Computed values

HSE06 hybrid DFT gives AsSe₂Te (P1) a size of the change in the HSE06 band gap for 1% of stretch in the plane of 18.6 meV.